We ran r2SCAN+SOC on a neutral vacant carbon site (site 2 of 7) in hafnium niobium titanium carbide Hf$_{3}$Nb$_{3}$TiC$_{7}$ in #8 (42-atom cell) and found that its density of states within about 0.4 eV of the Fermi energy is 0.230 states/eV per atom.
We ran rVV10 on Ga$_{5}$InTe$_{3}$Se$_{3}$ in #8 and found that its formation energy from the elements is -0.41 eV/atom.
When a neutral lead interstitial in Pb$_{3}$SSe$_{2}$ in #2 (24-atom cell, from the pure elements) is calculated with DFT (r2SCAN), the formation energy is 2.74 eV.
We ran DFT (r2SCAN) on the (001) face of intermetallic FeZn$_{2}$ in #63 (10.5 Å film) and found that its density of states within about 0.2 eV of the Fermi energy is 0.470 states/eV per atom and its largest single-site spin moment (m$_{max}$) is 3.005 μ_B.
We ran PET-OMAD-S (machine-learned potential) on the (110) face of intermetallic Ca$_{2}$PdAu in #225 (5.0 Å film) and found that its E$_{surf}$ is 0.58 J/m2.
When the (10-11) face of intermetallic IrRh$_{4}$ in #166 (4.6 Å film) is calculated with hybrid DFT (HSE06), the calculated band-gap energy is 0.00 eV.
We ran HISS on a (001) film of Sr2Sn (about 10 Å thick, with Ca for the outermost Sr) and found that its EA is 2.37 eV.
We ran BEEF-vdW on intermetallic Pd$_{3}$Cu$_{7}$ in #12 (remark: doubtful: it includes the strain energy of another functional's geometry) and found that its formation energy from the elements is -0.08 eV/atom.
We ran vdW-DF2 on a hafnium dopant on a calcium site in calcium lanthanum palladium phosphide CaLaPd$_{5}$P$_{2}$ in #123 (1 in 4) and found that its density of states within about 0.4 eV of the Fermi energy is 0.305 states/eV per atom.
We ran DFT (r2SCAN) on a copper dopant on a palladium site in barium palladium phosphide Ba$_{4}$PdP$_{2}$ in #122 (1 in 4) and found that its lattice parameter along the a axis is 9.764 Å, its c lattice constant is 9.867 Å, its doped-site bond distance d$_{avg}$, averaged over the 8 nearest neighbours is 3.496 Å and its relative change in mean atomic volume is 0.026 %.
We ran HISS on the (11-20) surface of Na2LiCoH6 in P-3m1 (7.5 Å film) and found that its calculated E$_{g}$^dir is 4.432 eV.
When Pt substituting for Ni in Nb4NiInC2 in P-6m2 (1 in 4) is calculated with hybrid DFT (HSE06), the density of states within about 0.4 eV of the Fermi energy is 0.355 states/eV per atom.